First-principles data

r2SCAN predicts that Ru3Rh5 in Pmm2 has an interband part of Im ε(ω) at a photon energy of 3 eV of 26 and an interband part of Im ε(ω) at a photon energy of 5 eV of 6.1.

r2SCAN gives Ba2Pd3AuGa4 in P-4m2 an incompressibility of 74 GPa.

HSE06 gives Sr18Fe6Ru3O34 in C2/m a calculated E_gap of 0.7 eV.

r2SCAN gives MgMn4Rh5 in P4/mmm a formation enthalpy of -0.4 eV atom⁻¹.

r2SCAN predicts that ScHfZr4Ge4 in P4/m has a stiffness coefficient c11 of 247 GPa, a stiffness coefficient c12 of 57.6 GPa, a stiffness coefficient c13 of 80.4 GPa, a stiffness coefficient c33 of 204 GPa, a stiffness coefficient c44 of 101 GPa and a stiffness coefficient c66 of 71.5 GPa.

r2SCAN predicts that CaAg5Al7 in Imm2 has an unscreened Drude plasma energy of 4.83 eV, a smallest eigenvalue of the unscreened plasma frequency tensor of 4.55 eV, a lowest plasmon energy ħω_pl of 12.61 eV, a localised surface plasmon Q factor (−ε1/ε2) for 633 nm light of 0.26, a percentage of solar radiation absorbed by an opaque slab of 32 % and a VLT (10 nm film) of 14 %.

r2SCAN+rVV10 predicts that Ba3Nb2O7 in Cmmm has an interband part of Im ε(ω) at a photon energy of 3 eV of 0.42 and an interband part of Im ε(ω) at a photon energy of 5 eV of 2.4.

r2SCAN predicts that Sr2Fe3O3S2 in Pbam has an average Bader charge of Sr of 1.55 e, an average Bader charge of Fe of 1.23 e, an average Bader charge of O of -1.38 e and an average Bader charge of S of -1.31 e.

r2SCAN gives Ag3F2 in I4/mmm a formation enthalpy of -0.9 eV atom⁻¹.

r2SCAN predicts that Ag6AuBi in P-6m2 has a Re(ε) at 633 nm of -18 and an ε2 at 633 nm of 14.

r2SCAN gives CaFeAl9 in P63/mmc a cell volume per atom of 17 Å^3/atom.

r2SCAN gives YAu3Ga in Pnma a mean Bader basin volume V_Bader of Y of 14.8 Å3, a mean Bader basin volume V_Bader of Au of 22.8 Å3 and a mean Bader basin volume V_Bader of Ga of 14.0 Å3.